Simulation summary

the reaction Ir(hfac)(CO)* → Ir(CO)* + hfac* on Ir(111), hfac: hexafluoroacetylacetonate / rev-vdW-DF2 (remark: DFT didn't follow the whole path) / d(Ir–O) at the transition state for the bond being cleaved 3.19 Å / imaginary frequency of the transition state (magnitude, rigid slab) 19 cm^-1 / Q$_{ads}$^TS (Bader, net) -0.96 e / ZPE(TS) − ZPE(reactant state) -0.05 eV